Calculated properties

| compound | symmetry | theory | cell volume per atom [A^3/atom] |
|---|---|---|---|
| monoclinic magnesium mercury zinc oxide (Mg2HgZn3O6) | #5 | GGA-PBEsol | 12.6 |
| Cs2MgTiBr6 | P-3m1 | PET-OMat-S (machine-learned potential) | 34.9 |